r2SCAN run on LaIrSi3 (No. 107), neutral V_Ir center, iridium chemical potential at its upper limit finished: E_f (unrelaxed) = 4.19 eV, change in net magnetic moment = 0.0 μ_B